compound	system	method	remark	result
Cl on O's site in amorphous In-Ga-Zn oxide (In:Ga:Zn = 1:3:6)	mean over sites, Fermi level at the conduction band minimum, against ½Cl2 and ½O2	HISS	a learned potential made the glass; not checked against measurements	energy of formation for charge state +1 2.23 eV
N on O's site in amorphous In-Ga oxide (In:Ga = 2:1)	at an O site originally bonded to Ga at 1.83 Å, In at 2.03 Å, In at 2.11 Å, Fermi level at the conduction band minimum, against ½N2 and ½O2	HSE06	a learned potential made the glass; not checked against measurements, and a related check on crystals missed; a single hole may be bound too weakly; one site in one model	energy of formation for charge state 0 4.77 eV